Mo((CH3)3CN)2(N(CH3)2)2 adsorbed on Mo(321) precovered with 5.4 Al per nm², 1.67 nm² cell
functional: optB88-vdW//rev-vdW-DF2
remark: the same calculation in rev-vdW-DF2 missed its lab check on clean surfaces; an adsorbed state may be short-lived
change in adsorption energy from the clean surface (positive if weaker): 1.64 eV

NO on Ir(111) with 1.9 preadsorbed MeCp ligands per nm², slab area 1.61 × 10⁻¹⁴ cm² per cell
functional: optB88-vdW//rev-vdW-DF2
remark: the same calculation in rev-vdW-DF2 missed its lab check on clean surfaces; the clean surface's cell may differ in width
change in adsorption energy from the clean surface (positive if weaker): -0.10 eV

NH2NH adsorbed on Ru(0001) precovered with 1.9 chd per nm², 1.59 nm² cell, chd: 1,3-cyclohexadiene
functional: rev-vdW-DF2
remark: this method missed its lab check on clean surfaces; the clean surface's cell may differ in width
change in adsorption energy from the clean surface (positive if weaker): 0.34 eV

N(CH<sub>3</sub>)<sub>3</sub> on AlF-precovered Rh(111) (11.9 AlF/nm²), slab area 1.01 × 10⁻¹⁴ cm² per cell
functional: optB88-vdW//rev-vdW-DF2
remark: the same calculation in rev-vdW-DF2 missed its lab check on clean surfaces; the search may have missed a lower arrangement of the layer; it binds differently on the clean surface
change in adsorption energy from the clean surface (positive if weaker): 0.85 eV

Ni(iPr-amd)2 adsorbed on Al/Ni-terminated NiAl(110) precovered with 21.9 Ni per nm², 1.64 nm² cell, iPr-amd: N,N'-diisopropylacetamidinate
functional: r2SCAN+rVV10//rev-vdW-DF2
remark: the same calculation in rev-vdW-DF2 missed its lab check on clean surfaces; may include the slab's own magnetism; it binds differently on the clean surface
change in adsorption energy from the clean surface (positive if weaker): -1.73 eV

SiHI<sub>2</sub> on Ni/Si-terminated NiSi(111) with 2.6 preadsorbed Si atoms per nm², slab area 1.16 × 10⁻¹⁴ cm² per cell
functional: rev-vdW-DF2
remark: this method missed its lab check on clean surfaces; an adsorbed state may be short-lived
change in adsorption energy from the clean surface (positive if weaker): 0.45 eV